Simulation summary

With r2SCAN, we obtain for OsBeSi (P3112) a G of 176 GPa and an elastic modulus (E) of 431 GPa.

With r2SCAN+rVV10, we obtain for triclinic MoTe2O7 (P-1, #2) a G of 31 GPa and an elastic modulus (E) of 75 GPa.